First-principles data

| formula | space group | theory | result |
|---|---|---|---|
| KCd2InTe3Se | Cm | r2SCAN | mean separation ⟨d⟩ between selenium and its 3 closest neighbors 2.670 angstrom; mean separation ⟨d⟩ between tellurium and its 3 closest neighbors 2.857 angstrom |
| Ge6SeS5 | Cm, #8 | r2SCAN+rVV10 | mean separation ⟨d⟩ between selenium and its 3 closest neighbors 2.537 angstrom; mean separation ⟨d⟩ between sulfur and its 3 closest neighbors 2.421 angstrom |